First-principles data

Within r2SCAN+rVV10, tetragonal Cd5Se4Te [I-4] is found to have a shear modulus of 14 GPa and a Young's modulus E of 39 GPa.
rhombohedral Se4TeZn5 [R3m] was studied in r2SCAN+rVV10, where its shear modulus equals 29 GPa and its Young's modulus E equals 75 GPa.
Within r2SCAN, monoclinic Ba2O5Se [C2/m] is found to have a shear modulus of 12 GPa and a Young's modulus E of 32 GPa.
rhombohedral copper chromium disulfide [R3m] was studied in r2SCAN, where its shear modulus equals 47 GPa and its Young's modulus E equals 123 GPa.
Nb2Pd3 [I4/mmm] was studied in r2SCAN, where its shear modulus equals 70 GPa and its Young's modulus E equals 188 GPa.
Within r2SCAN, KLaTe2 [R-3m] is found to have a shear modulus of 16 GPa and a Young's modulus E of 40 GPa.
Within r2SCAN+rVV10, rock-salt LiBr [Fm-3m] is found to have a shear modulus of 20 GPa and a Young's modulus E of 49 GPa. In experiments on LiBr (Fm-3m), the shear modulus is 15.02 GPa (NaCl structure, polycrystal, 298 K, Voigt-Reuss-Hill average of single-crystal constants, from single-crystal elastic constants) and the Young's modulus is 37.67 GPa (NaCl structure, polycrystal, 298 K, Voigt-Reuss-Hill average of single-crystal constants, from single-crystal elastic constants).
Within r2SCAN+rVV10, triclinic Br2CsS3 [P-1] is found to have a shear modulus of 5 GPa and a Young's modulus E of 12 GPa.
Within r2SCAN+rVV10, monoclinic Ba11Cd6Sb12 [C2/m] is found to have a shear modulus of 23 GPa and a Young's modulus E of 56 GPa.
Within PBEsol, tetragonal GaMg [I41/a] is found to have a shear modulus of 20 GPa and a Young's modulus E of 54 GPa.
Mn3Ni9Ga4 [P4/mmm] was studied in r2SCAN, where its shear modulus equals 70 GPa and its Young's modulus E equals 186 GPa.
cubic Ca3PSb [Pm-3m] was studied in r2SCAN, where its shear modulus equals 31 GPa and its Young's modulus E equals 74 GPa.
tetragonal Ba3O6Sc2 [I4/mmm] was studied in r2SCAN, where its shear modulus equals 49 GPa and its Young's modulus E equals 126 GPa.
Within r2SCAN, monoclinic AsMg2P3Sn2 [C2] is found to have a shear modulus of 28 GPa and a Young's modulus E of 73 GPa.
Ag2CdSiTe3Se [P1] was studied in r2SCAN, where its shear modulus equals 14 GPa and its Young's modulus E equals 38 GPa.
Within r2SCAN, rhombohedral AgF3Hg [R3c] is found to have a shear modulus of 14 GPa and a Young's modulus E of 39 GPa.
Within r2SCAN, Ti8Nb [I4/mmm] is found to have a shear modulus of 31 GPa and a Young's modulus E of 85 GPa.
orthorhombic yttrium orthoborate [Cmcm] was studied in r2SCAN, where its shear modulus equals 102 GPa and its Young's modulus E equals 256 GPa.
alpha-ThSi2-type lanthanum digermanide [I41/amd] was studied in r2SCAN, where its shear modulus equals 17 GPa and its Young's modulus E equals 47 GPa.
Zr6FeGa2 [P-62m] was studied in r2SCAN, where its shear modulus equals 50 GPa and its Young's modulus E equals 130 GPa.
Within r2SCAN, orthorhombic MnOsZr [Imma] is found to have a shear modulus of 84 GPa and a Young's modulus E of 217 GPa.
NbMn2NiAs2 [Pmc21] was studied in r2SCAN, where its shear modulus equals 47 GPa and its Young's modulus E equals 127 GPa.
monoclinic Na2P2S6 [P21/m] was studied in r2SCAN, where its shear modulus equals 5 GPa and its Young's modulus E equals 14 GPa.
Within r2SCAN, monoclinic BaP3Pt2 [P21/c] is found to have a shear modulus of 36 GPa and a Young's modulus E of 95 GPa.